AlN, vacancy–vacancy defect pair (V_Al–V_N), charge -1, spin 1/2, about Cs symmetry, nucleus: Al with 4 N at 1.87 to 1.93 Å, 5.05 Å from the atom with the most spin, mean of 2 alike
functional: DFT-HSE06
remark: the isotropic part lacks core polarization
²⁷Al isotropic hyperfine coupling constant: 6.31 MHz
²⁷Al dipolar hyperfine coupling b (A∥ = a_iso + 2b): 0.78 MHz

α-Al2O3 (R-3c), substitutional C on the O site, charge +3, spin 1/2, about C1 symmetry, nucleus: Al with 5 O at 1.76 to 2.07 Å and 1 C at 2.16 Å, 2.16 Å from the atom with the most spin
functional: DD-PBE0 on HSE06 geometries
remark: the isotropic part lacks core polarization
²⁷Al isotropic hyperfine coupling constant: 32.2 MHz
²⁷Al dipolar hyperfine coupling b (A∥ = a_iso + 2b): 5.40 MHz